Calculated properties

otherwise Cl-saturated Si(001)(2×1) containing rebonded SB steps, reaction Cl* + H* → HCl(g) (recombinative desorption) at two neighbouring rebonded atoms at a step's foot (Si-Cl and Ge-H), cell cross-section 4.73 nm² parallel to the surface; transition-state theory on rev-vdW-DF2//r2SCAN+rVV10 (remark: r2SCAN+rVV10 missed its lab check on barriers; the products lie above the transition state; the saddle may be that of another motion); log10 of the rate coefficient for crossing the barrier, in s⁻¹, at 400 °C: -1.3; log10 of the rate coefficient for crossing the barrier, in s⁻¹, at 600 °C: 2.3; log10 of the rate coefficient for crossing the barrier, in s⁻¹, at 800 °C: 4.6; log10 of the rate coefficient for crossing the barrier, in s⁻¹, at 1000 °C: 6.1
Si(100)-(2×1):H with one H on each dimer atom, etch step (*Si)2Si(OH)2 + H2O(g) + H2O(g) → (*Si)Si(OH)3 + *SiH + H2O(g) (H2O breaking the Si-Si back bond, with a second H2O as the proton's relay; once the site has reacted with 1 H2O), simulation cell with a 1.18 nm² cross-section parallel to the surface; transition-state theory on rev-vdW-DF2//r2SCAN+rVV10 (remark: r2SCAN+rVV10 missed its lab check on barriers); base-10 logarithm of the forward rate constant in s⁻¹ at 25 °C, with the adsorbed state as the initial state: -12.9; base-10 logarithm of the forward rate constant in s⁻¹ at 250 °C, with the adsorbed state as the initial state: -2.6; base-10 logarithm of the forward rate constant in s⁻¹ at 600 °C, with the adsorbed state as the initial state: 2.7
alpha-cristobalite SiO2 (101) surface, single silanol coverage 4.9 /nm², reaction O-AlCl2* + H2O → O-AlCl(OH)* + HCl (co-reactant's ligand exchange; following O-H* + AlCl3 → O-AlCl2* + HCl; the grafted Al is bonded to one O and one OH of the surface), cell cross-section 1.63 nm² parallel to the surface; transition-state theory on HSE06-D3(BJ)//r2SCAN+rVV10 (remark: r2SCAN+rVV10 missed its lab check on barriers; a higher saddle may lie on the way; the products lie above the transition state); base-10 logarithm of the rate constant (s⁻¹) at 400 °C, with the adsorbed state as the initial state: 3.8